Simulation summary

Calculations on SrAg2GeS4 (space group I222) with DFT-r2SCAN yield an average volume per atom of 23 Å3/atom.
Calculations on Hf2Mo (space group Cmcm) (+1% uniaxial strain along [010]) with optB86b-vdW yield a DOS within ~0.2 eV of EF of 1.151 states/eV per atom.
Calculations on hexagonal IrSb (space group P63/mmc) with DFT-r2SCAN yield a computed energy gap of 0.0 eV.
With r²SCAN+rVV10, we obtain for trigonal Mg3Ir2ZnSi2 (space group P3m1) a DOS within ~0.2 eV of EF of 0.188 states/eV per atom.
With DFT-PBEsol, we obtain for RuCuBi2O6 (space group R3) (at 4 GPa) (remark: not the ground state) a magnetization M of 0.2 μB/atom.
With GFN1-xTB (tight binding), we obtain for trigonal TiMo3S2Se6 (space group P3m1) (biaxially strained by -1.5% in the (0001) plane) (remark: doubtful: it relaxed to a cell whose proportions differ from the given one's by over 8%) an average volume per atom of 19 Å3/atom.
With DFT-PBEsol, we obtain for tetragonal Ba2IrH5 (space group I4mm) (same cell size and shape as Sr2IrH5) a computed energy gap of 0.4 eV.
Calculations on Cd2HgBe2Se5 (space group R3m) with SevenNet-0+D3(BJ) (machine-learned potential) yield an enthalpy of formation of -0.4 eV per atom.
Calculations on orthorhombic ZrNb2CN2 (space group Imm2) with SOGGA yield an average volume per atom of 11 Å3/atom.
Calculations on Sr2Sn (space group Fm-3m) (at 8 GPa) with DFT-r2SCAN yield a lattice parameter along the a axis of 7.495 Å, a volumetric mass density of 4.637 g/cm^3, a mean nearest-neighbor separation of 3.245 Å, a minimum first-shell distance around Sr of 3.245 Å, a longest Sr–X distance (X = first-shell neighbor) of 3.245 Å and a relative change in volume ΔV/V0 of -18.10 %. Measurements on Sr2Sn (NiSiTi type, Pnma) at ambient pressure find a density of 4.29 g/cm³ (X-ray diffraction).
With DFT-r2SCAN, we obtain for rhombohedral BaIrBr6 (space group R-3m) an enthalpy of formation of -1.2 eV per atom.
With r²SCAN+D4, we obtain for BaSr5SSe3Te2 (space group Cm) (-1.6% uniaxial strain along [100]) an average volume per atom of 33 Å3/atom.
Calculations on HfS2 (space group R-3m) (-1% uniaxial strain along [0001]) with DFT (LDA) yield an average volume per atom of 21 Å3/atom.
Calculations on wurtzite ZnTe (space group P63mc) (+0.75% uniaxial strain along [11-20]) with DFT-r2SCAN yield a strain energy of 0.314 meV/atom and a σ (uniaxial, tension positive) of 0.505 GPa.
With MACE-MPA-0 (machine-learned potential), we obtain for hexagonal LaGdCo6B4 (space group P6/mmm) a Debye temperature (elastic) of 507.1 K.
Calculations on orthorhombic Sc2Pd2Zn (space group Immm) with DFT-PBEsol yield a polycrystalline longitudinal sound velocity of 4.879 km/s, a transverse elastic wave velocity in the polycrystal of 2.290 km/s and a Debye temperature (elastic) of 295.1 K.
With DFT-PBEsol, we obtain for tetragonal SrPb2Bi (space group P4/mmm) (biaxially strained by +0.8% in the (110) plane) (remark: doubtful) a DOS within ~0.2 eV of EF of 0.564 states/eV per atom.
With DFT-HSE06, we obtain for orthorhombic CsPbBr3 (space group Pnma) (uniaxial [010] strain of +1.6%, laterally clamped) a computed energy gap of 3.7 eV.
Calculations on Ba2HfPdO6 (space group Fm-3m) with DFT-r2SCAN (remark: without LO-TO splitting) yield a maximum zone-center phonon frequency (no LO-TO splitting) of 765 cm-1.
Calculations on rhombohedral Pb5SSe3Te (space group R3m) with DFT-r2SCAN (remark: doubtful) yield a harmonic average of the effective mass of holes over crystal directions of 0.145 m₀.
With r²SCAN+rVV10, we obtain for Nb2Pd3Pt3 (space group C222) a DOS within ~0.4 eV of EF of 0.493 states/eV per atom.
Calculations on trigonal MgPbZnSe3 (space group P3m1) (same cell size and shape as MgHgZnSe3) with DFT-HSE06 yield a computed energy gap of 1.6 eV.
Calculations on tetragonal Ba2MgS2Cl2 (space group I4/mmm) with PET-OMat-S+D3(BJ) (machine-learned potential) yield an enthalpy of formation of -2.3 eV per atom.
Calculations on monoclinic SrPb5Te6 (space group C2/m) with MACE-MPA-0 (machine-learned potential) yield an enthalpy of formation of -0.6 eV per atom.